Q: What does PBE give for a neutral Sr vacancy (V(Sr)) in orthorhombic SrCaSi [Pnma] (24 atoms per supercell, pure elements as reference) (remark: doubtful: it includes the strain energy of another functional's geometry)?
A: The ΔEf is 2.9 eV.

Q: What does PBEsol give for neutral Mo on the Nb site (Mo(Nb)) in hexagonal NbMoN₂ [P6̄m2] (36 atoms per supercell, pure elements as reference)?
A: The ΔEf is 1.7 eV.

Q: What does BLYP give for neutral interstitial Sb (Sbᵢ) in tetragonal In₃AsSb₂ [I4̄m2] (30 atoms per supercell, pure elements as reference) (remark: doubtful: it includes the strain energy of another functional's geometry)?
A: The ΔEf is 3.5 eV.

Task: estimate the MACE-MPA-0 (machine-learned potential) result for neutral interstitial Pb (Pbᵢ) in tetragonal PbSiC₂ [P4̄m2] (32 atoms per supercell, pure elements as reference).
Answer: ΔEf 4.4 eV

Task: estimate the PBE result for a neutral Sn interstitial in Sn2S3Se [Ima2] (24-atom cell, from the pure elements).
Answer: ΔEf 0.2 eV

Q: What does PBEsol give for a neutral In-on-Al antisite (site 1 of 2) in InAl3P4 [I-42m] (32-atom cell, from the pure elements)?
A: The ΔEf is 0.8 eV.

Task: estimate the PBE result for a neutral Mo vacancy (V(Mo)) in orthorhombic WMoN₂ [Pmm2] (32 atoms per supercell, pure elements as reference).
Answer: ΔEf -1.5 eV

Task: estimate the PET-OMat-S (machine-learned potential) result for a neutral W vacancy in WVS4 [P-6m2] (24-atom cell, from the pure elements) (remark: doubtful: it includes the strain energy of another functional's geometry).
Answer: ΔEf 6.2 eV

Task: estimate the r2SCAN result for neutral Cl on the I site (Cl(I)) in tetragonal CsRbClI [P4mm] (32 atoms per supercell, pure elements as reference).
Answer: ΔEf -0.8 eV

Task: estimate the PBEsol result for a neutral In vacancy (V(In)) in trigonal ScCu₂InO₄ [P3̄m1] (32-atom supercell at -1% equibiaxial strain parallel to (0001), pure elements as reservoirs).
Answer: ΔEf 5.9 eV

Q: What does PBE give for a neutral O vacancy (V(O)) (site 1 of 6) in monoclinic La₂LuScO₆ [Pm] (30 atoms per supercell, pure elements as reference) (remark: doubtful: it includes the strain energy of another functional's geometry)?
A: The ΔEf is 6.2 eV.

Q: What does MACE-MPA-0 (machine-learned potential) give for a neutral H interstitial in In6PAs5 [P3m1] (36-atom cell, from the pure elements)?
A: The ΔEf is 1.3 eV.

Q: What does PBE give for a neutral C interstitial in GeSi4C5 [I-4m2] (50-atom cell, from the pure elements)?
A: The ΔEf is 6.2 eV.

Q: What does PBE give for a neutral Sn vacancy (V(Sn)) (site 3 of 3) in trigonal Sn₃Ge₅ [P3m1] (tin-rich, 32 atoms/cell) (remark: doubtful)?
A: The ΔEf is 2.1 eV.

Q: What does PBEsol give for a neutral interstitial F atom (Fᵢ) in tetragonal Si₂CGe [P4̄m2] (32 atoms per supercell, pure elements as reference)?
A: The ΔEf is -1.7 eV.

Task: estimate the PBEsol result for a neutral interstitial B atom (Bᵢ) in rhombohedral HfZr₂TiN₄ [R3m] (32 atoms per supercell, pure elements as reference).
Answer: ΔEf 4.3 eV